Crystal  Space group  Case  expt.  Functional  Remark  Result
Tl2Te2O5  P21/c  -  -  r2SCAN meta-GGA  -  clamped-ion permittivity ε∞ computed with the r2SCAN functional 5.20
NbPSe  Immm  -  -  phonons alone in r2SCAN, at 300 K  -  electron mean free path λ at 300 K (r2SCAN) 4.7 nm
Sr2Pt3Si5  Ibam  -  -  r2SCAN meta-GGA  -  formation energy -0.85 eV per atom
Ni2Mn3O8  C2/m, no. 12  -  -  r2SCAN+U, at 300 K with vibrations  -  finite-temperature volume V at 300 K (r²SCAN+U, vibrations included) 10.08 Å3/atom
Ni6Al2B  Fm-3m  -  -  r2SCAN meta-GGA  -  volume 10.6 Å3/atom
B19 WIr  Pmma, no. 51  -  -  r2SCAN meta-GGA  -  formation energy -0.30 eV per atom
Co2Al5  P63/mmc, no. 194  -  -  phonons alone in r2SCAN, at 300 K  -  electronic mean free path ℓ at T = 300 K from r²SCAN, with any spin–orbit coupling correction included 24.3 nm; ρph(300 K) 20.03 μΩ-cm
Fe14O15  P-1, no. 2  -  -  r2SCAN+U  -  phonon mean free path at 50% cumulative lattice thermal conductivity at 300 K (BTE, r2SCAN+U) 41.2 nm; relative weight of four-phonon processes in the scattering of heat-conducting phonons at 300 K (r2SCAN+U Boltzmann transport) 4.6 %; normalised phonon thermal conductivity κph/κph,bulk at grain size d = 50 nm and T = 300 K (r2SCAN+U) 60.7 %
CaPbTe2  R-3m, no. 166  temperature: 300, mass of: Ca, mass: 207.2  -  Boltzmann equation in r2SCAN, with Ca's mass set to 207.2  -  average lattice thermal conductivity at 300 K (BTE, r2SCAN) with the atomic mass of one element changed 1.77 W m⁻¹ K⁻¹; lattice thermal conductivity along the most conductive direction at 300 K (BTE, r2SCAN, atomic mass of one element changed) 1.85 W m⁻¹ K⁻¹; κ_lat along the lowest-conductivity axis (T = 300 K, BTE, r²SCAN, mass of one atomic species changed) 1.73 W m⁻¹ K⁻¹; ratio of κph along the most conductive direction to that along the least conductive at 300 K with one element assigned a different mass (Boltzmann transport, r²SCAN meta-GGA) 1.07; mean phonon thermal conductivity of the isotopically pure crystal at 300 K from the Boltzmann transport equation in r2SCAN, with the mass of one element altered 1.78 W m⁻¹ K⁻¹; mean phonon Γ/ω at 300 K (r2SCAN BTE, atomic mass of one species altered) 3.33 %
Hf3ZrN3  I-43m, no. 217  -  -  r2SCAN meta-GGA  the magnetic order is undecided  net spin moment 0.07 μ_B/atom
KPtAg  Imma, no. 74  -  -  r2SCAN+rVV10  -  rigidity modulus 36 GPa; E 95 GPa
Be2GeSiAs4  I-4, no. 82  -  -  r2SCAN meta-GGA  -  bulk elastic modulus 80 GPa
Y3O4Cl  Cmcm, no. 63  -  -  r2SCAN meta-GGA  -  volume 17.0 Å3/atom
BeAs2  I4122  -  -  derived from AMSET without the carriers' screening of phonons (r2SCAN's bands fitted to HSE06's, with spin-orbit coupling), and from the phonons' Boltzmann equation (r2SCAN)  -  peak n-type ZT at 600 K with the lattice thermal conductivity scaled from 300 K 1.275
BaH2  Pnma  -  -  HSE06 hybrid DFT  -  calculated Eg 3.79 eV
Pd4As  P-421c, no. 114  -  -  r2SCAN meta-GGA  -  net spin moment 0.00 μ_B/atom
yavapaiite-type BaGe(PO4)2  -  -  -  HSE06 hybrid DFT  -  static εr 9.1
LaZnPO  P4/nmm, no. 129  -  -  r2SCAN meta-GGA  -  formation energy -2.10 eV per atom
Zn4Te3Se  R3m  -  -  r2SCAN meta-GGA  -  ρ 5.54 g/cm3; ΔE vs. competing phases 21 meV/atom; cohesive energy of the solid 2.52 eV per atom
Li5InS4  P21/m, no. 11  temperature: 300  -  Boltzmann equation in PET-MAD, on a structure that the potential relaxed and DFT didn't  -  mode-averaged relative phonon linewidth ⟨Γ/ω⟩ (MLFF + BTE, 300 K) 29.03 %
Sc5Sn3  P63/mcm  -  -  Meep, on r2SCAN  -  wire-grid extinction ratio (ER) at λ = 365 nm 20.9 dB; optical transmission through the wire-grid polarizer (WGP) at 365 nm 66 %
Ti2ReTc  Fm-3m, no. 225  -  -  the bands' velocities (r2SCAN, with PBEsol's spin-orbit correction)  -  Drude plasma energy at the r2SCAN level, with any correction for the spin-orbit interaction 7.37 eV
LaCuSe2  P21/c  -  -  r2SCAN meta-GGA  -  max. principal κL (300 K, BTE, r2SCAN) 1.42 W m⁻¹ K⁻¹; increase in κL from natural abundance to isotopically pure at 300 K in r2SCAN 0.21 %
Sc2(SO4)3  R-3  -  -  r2SCAN meta-GGA  -  net spin moment 0.00 μ_B/atom
PrCoBN  P4/nmm, no. 129  -  -  r2SCAN meta-GGA  -  volume 12.4 Å3/atom
Lu2Hf2O7  C2/m, no. 12  (111) face  -  r2SCAN meta-GGA  -  ionization potential 6.35 eV
Sc5Sb4S  I4/mmm, no. 139  -  -  r2SCAN meta-GGA  -  rigidity modulus 44 GPa; E 111 GPa
Ti3N2  R-3c  (11-23) surface  -  DFT (PBEsol)  -  electron work function 3.98 eV
T′-La2PdO4  -  -  -  Meep, on r2SCAN  -  image contrast of the mask's dense lines 100 %; reticle-induced offset in best focus between two pitches 11.8 nm
Rh4SnSb12  Im-3, no. 204  (100) face  -  r2SCAN meta-GGA  -  surface formation energy 0.64 J m-2
ScInO3  P63cm  -  -  Boltzmann equation in r2SCAN  -  Wigner coherence term as a fraction of the total lattice thermal conductivity at 300 K (r2SCAN, Boltzmann transport) 24.97 %; κL,max/κL,min at 300 K (r2SCAN, BTE) 1.63; worst-direction phonon thermal conductivity kph at 300 K (Boltzmann transport, r2SCAN) 2.25 W m⁻¹ K⁻¹; mean phonon Γ/ω at 300 K (r2SCAN BTE) 5.09 %; directionally averaged lattice contribution to the thermal conductivity at 300 K (DFT, r2SCAN) 2.7 W m⁻¹ K⁻¹
GeS2  Ibam, no. 72  -  GeS2 (amorphous): optical gap = 3.15 eV  HSE06 hybrid DFT  -  calculated Eg 3.03 eV